Computed values

We ran HSE06 on r2SCAN geometries on a Ga atom (bonded to 5 O at 1.86 to 2.18 Å) in amorphous InGaZnO₄ quenched at 270 K/ps (defect-free, quenched sample 5) (remark: such values missed their lab check; a learned potential made the glass) and found that its ⁷¹Ga quadrupole coupling C_Q (eQV_zz/h) is 25.7 MHz.